crystal  symmetry  theory  ⟨ε2^inter⟩ (800–2500 nm)
Fe2PtCu  I4/mmm  r²SCAN  34
Co2AuGe4  R-3m  r²SCAN  25